Computed values

crystal & symmetry & case & method & remark & result \\
\hline
Ti$_2$AlN & P6$_3$/mmc & MAX phase, (0001)[2$\bar{1}$$\bar{1}$0] shear, other stresses relaxed & r2SCAN & - & strain perpendicular to the slip plane at a shear strain of 1.4% 0.0 %; strain perpendicular to the slip plane at a shear strain of 3.5% 0.1 %; strain perpendicular to the slip plane at a shear strain of 7% 0.6 %; strain perpendicular to the slip plane at a shear strain of 10.5% 1.2 %; strain perpendicular to the slip plane at a shear strain of 12.2% 1.5 %; strain perpendicular to the slip plane at a shear strain of 14% 1.9 % \\
interstitial Ni in amorphous La$_2$Hf$_2$O$_7$ & - & for q = 0, averaged over cells with only the lowest-energy site of each counted & r2SCAN & this method missed its lab check; a learned potential made the glass & distance from Ni to its nearest neighbor 1.79 Å \\